With r²SCAN, we obtain for AgCu₂Zr [Fm3̄m] (remark: metallic, and in good metals electrons carry most of the heat) a K/μ of 3.39, a longitudinal wave speed cL of 4.67 km/s, a transverse sound velocity of 2.15 km/s, an average elastic wave velocity vm of 2.42 km/s, a Debye temperature θD of 289 K and a κL,min of 0.80 W/mK.

Calculations on CsSbBrF3 [P-1] with r²SCAN yield a K/μ of 2.20, a longitudinal wave speed cL of 2.38 km/s, a transverse sound velocity of 1.27 km/s, an average elastic wave velocity vm of 1.42 km/s, a Debye temperature θD of 144 K and a κL,min of 0.32 W/mK.

Calculations on Ti3Ni4P4 [Pm] with r²SCAN (remark: metallic, and in good metals electrons carry most of the heat) yield a K/μ of 1.80, a longitudinal wave speed cL of 7.30 km/s, a transverse sound velocity of 4.12 km/s, an average elastic wave velocity vm of 4.58 km/s, a Debye temperature θD of 579 K and a κL,min of 1.6 W/mK.

With r2SCAN+U, we obtain for NiBa₂Te₄O₁₀Cl₂ [P1̄] a K/μ of 1.84, a longitudinal wave speed cL of 3.69 km/s, a transverse sound velocity of 2.07 km/s, an average elastic wave velocity vm of 2.31 km/s, a Debye temperature θD of 259 K and a κL,min of 0.62 W/mK.